Task: estimate the DD-PBE0 on HSE06 geometries result for the Sc–Ti complex (Sc_{Hf}–Ti_{Hf}) in HfO2 (hafnium oxide) in Pca2_1, no. 29 (charge 0, spin 1/2, about C1 symmetry, nucleus: Hf with 7 O at 2.03 to 2.26 Å, 4.65 Å from the atom with the most spin) (remark: hardly checked against measurements for such a metal; a lower, rearranged state exists; the electron may be partly the host's own; the isotropic part lacks core polarization).
Answer: A_iso(¹⁷⁷Hf) 3.10 MHz and ¹⁷⁷Hf anisotropic hyperfine parameter b (A∥ = a + 2b) 0.93 MHz